Computed values

Calculations on neutral antisite Ag on the Rh sublattice (Ag_Rh) in Ag3Rh2Mg4 [P-3m1] (36-atom cell) with r2SCAN+rVV10 yield a near-Fermi-level density of states (DOS, window half-width ≈ 0.4 eV) of 0.299 states/eV per atom.
With DFT-r2SCAN, we obtain for the neutral Zr vacancy (V_Zr) in Pt2MnZr [P4/mmm] (32-atom cell) a near-Fermi-level density of states (DOS, window half-width ≈ 0.4 eV) of 0.482 states/eV per atom, a spin polarisation of the electronic states near the Fermi level of -65.30 %, a total spin magnetic moment of the cell of 27.57 μB and a maximum site-projected spin moment of 3.942 μB.
With LDA (VWN), we obtain for Cu3AsSe4 [P-43m] a near-Fermi-level density of states (DOS, window half-width ≈ 0.4 eV) of 0.479 states/eV per atom.
With DFT-r2SCAN, we obtain for Ti12Al4C7P [P-6m2] (far pair) a near-Fermi-level density of states (DOS, window half-width ≈ 0.4 eV) of 0.320 states/eV per atom and a pair binding energy (negative = bound) of -0.202 eV.